| compound | symmetry | method | electronic DOS in a window of about ±0.2 eV centered on the Fermi energy [states/eV per atom] |
|---|---|---|---|
| InTi5 | P-62m, No. 189 | r²SCAN | 0.820 |